Calculated properties

Task: estimate the B3LYP-D4/C-PCM result for transition state 2 of the aqueous-phase In(OH)₂(H₂O)-AsH₂ + HF reaction (In–As scission, cluster model of InAs) (1 further explicit water, etchant at 1 mol/L, a path on which the metal first binds the new group; at this point: 3 H transfers).
Answer: In-As distance (bond to the leaving group) 2.591 Å and magnitude of the imaginary frequency 1030 cm-1

Q: What does B3LYP-D4/C-PCM give for the fourth transition state in the aqueous oxidation of the In-As bond of In(OH)2(H2O)-AsH2 (a cluster model of InAs) by H2O2 (no further explicit waters, etchant at 1 mol/L, multistep oxidation; at this point: In-As breaks)?
A: The In-As distance (bond to the leaving group) is 3.193 Å and the magnitude of the imaginary frequency is 46 cm-1.